{"compound": "GaAl₂N₃", "space_group": "P3m1", "system": "+1.5% biaxial strain in the (10-10) plane", "method": "LDA", "effective mass of electrons [m₀]": 0.25}
{"compound": "KLiTe", "space_group": "P4/nmm", "system": "+3% biaxial strain in the (001) plane", "method": "PBEsol", "effective mass of electrons [m₀]": 0.24}